| Formula | Space group | Theory | Result |
|---|---|---|---|
| K2FeS2F | P-3m1 | r2SCAN | mean Bader basin volume V_Bader of K 19.6 Å^3; mean Bader basin volume V_Bader of Fe 10.4 Å^3; mean Bader basin volume V_Bader of S 27.0 Å^3; mean Bader basin volume V_Bader of F 17.7 Å^3 |
| YPdAgIn | F-43m | r2SCAN | optical absorption per unit volume of a small spherical particle in water between 400 and 700 nm 28 μm²/μm³; optical absorption per unit volume of a small spherical particle in water between 700 and 1350 nm 5.1 μm²/μm³ |